Task: estimate the PBEsol ΔSCF on r²SCAN+rVV10 geometries result for a surface Ti atom (bonded to 5 N, and to I of the adsorbate; 0.1 Å below the adsorbate-free surface's top heavy atom; one of 4 alike) beside intact adsorbed HfI4 on bare TiN (100) substrate (coverage 0.86 × 10¹⁴ cm⁻²) (remark: its lab check passed, but had no case like this).
Answer: Ti 2p3/2 binding energy shift relative to the substrate peak 0.01 eV

Task: estimate the HSE06 ΔSCF on r²SCAN+rVV10 geometries result for a surface Ti atom (bonded to 4 O, and to F of the adsorbate; 0.8 Å below the adsorbate-free surface's top heavy atom) beside reacted MoF6 (split into F5Mo (on O and Ti) and F (on Ti)) on pristine anatase TiO2(101) (coverage 0.86 × 10¹⁴ cm⁻²) (remark: its lab check passed, but had no case like this; other products may be lower; less sure, as electrons probably drifted into a level that the hole pulls down; less sure for a transition metal in a compound).
Answer: Ti 2p3/2 binding energy shift relative to the substrate peak 0.13 eV

Task: estimate the PBEsol ΔSCF on r²SCAN+rVV10 geometries result for a surface Ti atom (bonded to 8 Si, and to C of the adsorbate; level with the adsorbate-free surface's top heavy atom) beside intact adsorbed C2H6 on clean (001) face of TiSi2 in the C54 structure (coverage 0.64 × 10¹⁴ cm⁻²) (remark: its lab check passed, but had no case like this; the thin slab distorts; the surface is metastable, as it has a lower form).
Answer: Ti 2p3/2 binding energy shift relative to the substrate peak 0.50 eV